Calculations on Ir2GaB2 (I4/mmm, tetragonal) with GGA-PBE yield a heat of formation of -0.27 eV/atom. With r²SCAN, we obtain for Zr3GeO8 (I-42m, tetragonal) a heat of formation of -3.27 eV/atom. Calculations on Ir2GeSi (Pmc21, orthorhombic) with r²SCAN yield a heat of formation of -0.51 eV/atom. Calculations on BaAl2 (Imma, orthorhombic) with r²SCAN yield a heat of formation of -0.29 eV/atom. Calculations on Pb4O3IF (P42/mnm, tetragonal) with r²SCAN+rVV10 yield a heat of formation of -1.42 eV/atom. Calculations on LaZrGe (I4/mmm, tetragonal) with r²SCAN+rVV10 yield a heat of formation of -0.76 eV/atom. With GGA-PBEsol, we obtain for Cr2TcRu3Ge2 (Pmmm, orthorhombic) a heat of formation of -0.18 eV/atom. With r²SCAN+rVV10, we obtain for Cs3SbTe4 (P1, triclinic) a heat of formation of -0.83 eV/atom.